r2SCAN gives Ca3SbBO3 (P63/mmc) (at 300 K) a phonon thermal conductivity along the a axis of 2.6 W/(m K), a κ$_{lat}$ (b axis) of 2.6 W/(m K) and a lattice thermal conductivity along the c axis of 3.0 W/(m K).

r²SCAN + spin-orbit coupling predicts that holes in AsSeS (P21) (remark: The undoped crystal's own electrons and holes change the coefficient by 10 μV/K or more up to 10¹⁸ per cm³ at 900 K, and the second set's often at heavier doping and lower temperature too. Those values hang on the gap, and on giving electrons and holes the same relaxation time. r2SCAN usually makes a gap too narrow. HSE06 gives these bands a gap of 1.90 eV) has a Seebeck coefficient at 300 K and a carrier concentration of 1e+18 cm⁻³ of 536 uV/K, a Seebeck coefficient at 300 K and a carrier concentration of 1e+19 cm⁻³ of 342 uV/K, a Seebeck coefficient at 300 K and a carrier concentration of 1e+20 cm⁻³ of 178 uV/K and a Seebeck coefficient at 300 K and a carrier concentration of 1e+21 cm⁻³ of 60 uV/K.

HSE06 + spin-orbit coupling gives Rb$_2$PtTe$_2$ (Immm) a Seebeck coefficient along a at zero doping and T = 900 K of -532 uV/K, an undoped b-axis Seebeck coefficient at 900 K of -185 uV/K and a S$_c$ (undoped, 900 K) of -121 uV/K.

r²SCAN+U and HSE06 gives CuMg$_2$Co$_3$O$_8$ (R3m) (remark: signs depend on the cell's orientation) a d15 coefficient of -1.5 pC/N, a d22 coefficient of -0.6 pC/N, a d31 coefficient of -0.4 pC/N and a d33 coefficient of 1.8 pC/N.